Computed values

Task: estimate the r2SCAN+rVV10 result for MoO2Cl2 precursor or reactant on an unpassivated monoclinic HfO2(001) surface (molecular adsorption, coverage 0.95 nm⁻²) (remark: partly dissociated, with a bond stretched by over 18%; the surface is metastable, as it has a lower form; at best metastable, as a reacted form is lower in r2SCAN+rVV10; a bond of the surface opens).
Answer: shortest Cl-Hf bond length between adsorbate and surface 2.52 Å, shortest Mo-O bond length between adsorbate and surface 1.92 Å, shortest O-Hf bond length between adsorbate and surface 2.03 Å, largest change in Mo-Cl bond length on adsorption 0.418 Å and largest change in Mo-O bond length on adsorption 0.143 Å